Calculated properties

Within r²SCAN with the coupling to phonons, CuBe3 [I4/mmm] is found to have a Sommerfeld coefficient γ in r2SCAN of 1.99 mJ/(mol K²). LiTiNbN₃ [Imm2] was studied in r²SCAN with the coupling to phonons, where its Sommerfeld coefficient γ in r2SCAN equals 5.66 mJ/(mol K²). Within r²SCAN with the coupling to phonons, Sc₄PbCBi [I4mm] is found to have a Sommerfeld coefficient γ in r2SCAN of 16.15 mJ/(mol K²). CdSn₃P₈ [R3̄] was studied in r²SCAN with the coupling to phonons, where its Sommerfeld coefficient γ in r2SCAN equals 12.08 mJ/(mol K²).